DFT results

formula	symmetry	system	method	remark	result
Eu2CN2Cl2	C2/m	(100) surface, 9.4 Å film	HSE12	-	conduction band minimum below the vacuum level 0.98 eV
Sn3Si4	C2/m	neutral Sn-on-Si antisite (site 4 of 4), 42-atom cell, Si-rich	PET-OMat-S (machine-learned potential)	-	defect formation energy -0.78 eV
La1 Mg1 Pt1	P4/nmm, tetragonal	substitutional iridium on the platinum site (Ir_{Pt}), 1 in 8	SCAN	doubtful: it includes the strain energy of another functional's geometry	ΔE_sub 0.99 eV
MgPd2Ag6	C2/m	(001) surface, 6.0 Å film	PBEsol	-	surface energy per unit area 1.30 J m-2